Computed values

Sc2AsPO6 in R3m by SOGGA11 -> mean atomic volume 15.7 Å3/atom